Computed values

According to HISS, the (Hᵢ + Mg_Ga) complex in GaAs (gallium monoarsenide) (spin magnetic moments of 1 and 0 μB in charge states -1 and -2, respectively, metastable in charge state -1) (remark: one charge is never the lowest (negative U); the pair isn't bound at some charges; from an extrapolated curve; such barriers missed their lab check, and real ones can be far lower) has a classical barrier for electron capture at charge state -1 (configuration-coordinate diagram) of 0.47 eV, a non-radiative electron-capture barrier by Marcus theory, starting from charge state -1 of 0.86 eV, a height of the crossing point above the initial-state minimum in the configuration coordinate diagram, hole capture at q = -2 of 0.14 eV and a Marcus-theory energy barrier to hole capture, initial charge -2 of 0.03 eV.
According to hybrid DFT (HSE06), a Sr_Hf center in HfO₂ (hafnium dioxide) (Pca2₁) (spin magnetic moments of 1 and 0 μB in charge states -1 and -2, respectively) (remark: one charge is never the lowest (negative U); such barriers missed their lab check, and real ones can be far lower) has a classical barrier for electron capture at charge state -1 (configuration-coordinate diagram) of 1.44 eV.
According to hybrid DFT (HSE06), an O_Si center in Si (elemental silicon) (spin magnetic moments of 0 and 1 μB in charge states 0 and -1, respectively) (remark: it has rearranged away from the named sites; from an extrapolated curve; such barriers missed their lab check, and real ones can be far lower) has a classical barrier for electron capture at charge state 0 (configuration-coordinate diagram) of 0.01 eV.
At the HISS level, a N_O center in cubic scandium(III) oxide (Ia3̄) (spin magnetic moments of 1 and 2 μB in charge states +4 and +3, respectively, metastable in charge state +4) (remark: may be a broken-symmetry spin state; one charge is never the lowest (negative U); an unsure charge correction; the carrier changes its orbital on the way; such barriers missed their lab check, and real ones can be far lower) shows a height of the crossing point above the initial-state minimum in the configuration coordinate diagram, hole capture at q = +3 of 0.18 eV and a Marcus-theory energy barrier to hole capture, initial charge +3 of 0.16 eV.